- Pt2TlIn in No. 59: r2SCAN meta-GGA volume 21.1 Å³ per atom
- CoAl2O4 in Fd-3m: r2SCAN+U+rVV10 lowest optical vibration at Γ 206 cm⁻¹
- RaBaPt in No. 160: r2SCAN+rVV10 density 6.76 g/cm³, energy above competing phases -1 meV/atom, cohesive energy 3.97 eV/atom, states at Fermi level 0.41 per eV per atom
- KFeSi3O8 in No. 143: r2SCAN+U bulk modulus 47 GPa
- LiSiSe2 in No. 13: r2SCAN+rVV10 density 3.64 g/cm³, energy above competing phases 13 meV/atom, cohesive energy 3.80 eV/atom
- Na2As7Te12 in No. 12, compare: mixture: PBEsol against the same mixture relaxed again energy in PBEsol above the mixture of its competing phases 38 meV per atom
- La2IrO6 in No. 14: r2SCAN meta-GGA bulk modulus 81 GPa
- Ni3Al4O9 in No. 2: r2SCAN meta-GGA largest atomic moment 1.63 μB, magnetisation 0.00 T, lead of parallel spins over the best other order -77 meV per magnetic atom
- Bi7As9O24 in No. 1: r2SCANh calculated band gap 3.75 eV
- AgCuZnSnSe4 in No. 82: r2SCAN+rVV10 density 5.74 g/cm³, energy above competing phases 21 meV/atom, cohesive energy 3.33 eV/atom
- Sr3SnS in Pnma, (100) surface: r2SCAN+rVV10 ionization potential 2.11 eV
- Mg2Hf3N2 in No. 166: r2SCAN meta-GGA bulk modulus 116 GPa